Computed values

* GeMoO4 [C2/m]: r²SCAN reflectance at 58.4 nm by TDDFT 15.9 %, reflectance at 30.4 nm by TDDFT 1.26 %, depth of absorption at 58.4 nm by TDDFT 5.8 nm, depth of absorption at 30.4 nm by TDDFT 12.0 nm
* α-cristobalite SiO2 [P41212]: r²SCAN reflectance at 58.4 nm by TDDFT 7.6 %, reflectance at 30.4 nm by TDDFT 0.43 %, depth of absorption at 58.4 nm by TDDFT 9.3 nm, depth of absorption at 30.4 nm by TDDFT 27.7 nm
* Fe5SiB2 [I4/mcm]: LDA reflectance at 58.4 nm by TDDFT 21.9 %, reflectance at 30.4 nm by TDDFT 0.90 %, depth of absorption at 58.4 nm by TDDFT 7.4 nm, depth of absorption at 30.4 nm by TDDFT 22.6 nm
* W2AlB2 [Cmmm]: r²SCAN reflectance at 58.4 nm by TDDFT 40.0 %, reflectance at 30.4 nm by TDDFT 0.24 %, depth of absorption at 58.4 nm by TDDFT 7.5 nm, depth of absorption at 30.4 nm by TDDFT 27.1 nm
* Y3NiZn3Ge2 [P-62m]: r²SCAN reflectance at 58.4 nm by TDDFT 0.80 %, reflectance at 30.4 nm by TDDFT 1.54 %, depth of absorption at 58.4 nm by TDDFT 38.5 nm, depth of absorption at 30.4 nm by TDDFT 15.9 nm
* Mg3ZrIr4 [P4/mmm]: r²SCAN reflectance at 58.4 nm by TDDFT 13.3 %, reflectance at 30.4 nm by TDDFT 1.31 %, depth of absorption at 58.4 nm by TDDFT 8.1 nm, depth of absorption at 30.4 nm by TDDFT 14.3 nm
* silicon-I: LDA reflectance at 58.4 nm by TDDFT 5.2 %, reflectance at 30.4 nm by TDDFT 0.17 %, depth of absorption at 58.4 nm by TDDFT 107.3 nm, depth of absorption at 30.4 nm by TDDFT 228.9 nm
* HfPt5P [P4/mmm]: LDA reflectance at 58.4 nm by TDDFT 19.4 %, reflectance at 30.4 nm by TDDFT 3.46 %, depth of absorption at 58.4 nm by TDDFT 5.8 nm, depth of absorption at 30.4 nm by TDDFT 8.7 nm
* Cu2InBS4 [I-42m]: r²SCAN reflectance at 58.4 nm by TDDFT 9.9 %, reflectance at 30.4 nm by TDDFT 0.29 %, depth of absorption at 58.4 nm by TDDFT 13.0 nm, depth of absorption at 30.4 nm by TDDFT 40.7 nm
* YCu2Sn2 [P4/nmm]: LDA reflectance at 58.4 nm by TDDFT 0.60 %, reflectance at 30.4 nm by TDDFT 0.54 %, depth of absorption at 58.4 nm by TDDFT 37.0 nm, depth of absorption at 30.4 nm by TDDFT 18.2 nm
* MnIrBr6 [C2]: r²SCAN reflectance at 58.4 nm by TDDFT 8.1 %, reflectance at 30.4 nm by TDDFT 0.43 %, depth of absorption at 58.4 nm by TDDFT 12.9 nm, depth of absorption at 30.4 nm by TDDFT 64.7 nm
* Y2Ni3Si5 [Ibam]: r²SCAN reflectance at 58.4 nm by TDDFT 6.1 %, reflectance at 30.4 nm by TDDFT 1.32 %, depth of absorption at 58.4 nm by TDDFT 25.0 nm, depth of absorption at 30.4 nm by TDDFT 21.2 nm
* TiMoN2 [Pmmn]: LDA reflectance at 58.4 nm by TDDFT 26.9 %, reflectance at 30.4 nm by TDDFT 3.63 %, depth of absorption at 58.4 nm by TDDFT 4.7 nm, depth of absorption at 30.4 nm by TDDFT 6.4 nm
* Sc2Fe2Si2C [C2/m]: LDA reflectance at 58.4 nm by TDDFT 7.8 %, reflectance at 30.4 nm by TDDFT 2.1 %, depth of absorption at 58.4 nm by TDDFT 18.3 nm, depth of absorption at 30.4 nm by TDDFT 11.2 nm